First-principles data

Within PBEsol, InNbS<sub>4</sub> (space group I-4) is found to have a D<sub>calc</sub> of 3.562 g/cc, an avg. NN distance r<sub>NN</sub> of 2.311 angstrom, a unit-cell edge length a of 5.495 angstrom, a unit-cell edge length c of 10.37 angstrom and an average In-site bond length (4 nearest neighbors) of 2.474 angstrom.
Within PBE, wurtzite GaN is found to have a D<sub>calc</sub> of 5.917 g/cc, an avg. NN distance r<sub>NN</sub> of 1.967 angstrom, a unit-cell edge length a of 3.218 angstrom, a unit-cell edge length c of 5.242 angstrom and an average Ga-site bond length (4 nearest neighbors) of 1.969 angstrom. Experiment gives GaN (P63mc) a density of 6.15 g/cm³ (wurtzite) and a = 3.19, c = 5.177 Å (hexagonal, polycrystal, powder X-ray diffraction).
Within PBEsol, TlSrHg2 (space group Fm-3m) is found to have a D<sub>calc</sub> of 10.79 g/cc, an avg. NN distance r<sub>NN</sub> of 3.260 angstrom, a unit-cell edge length a of 7.528 angstrom and an average Tl-site bond length (8 nearest neighbors) of 3.260 angstrom.
Within PBEsol, RuMg (space group P4/mmm) is found to have a D<sub>calc</sub> of 6.903 g/cc, an avg. NN distance r<sub>NN</sub> of 2.698 angstrom, a unit-cell edge length a of 2.698 angstrom, a unit-cell edge length c of 4.144 angstrom and an average Ru-site bond length (14 nearest neighbors) of 2.925 angstrom.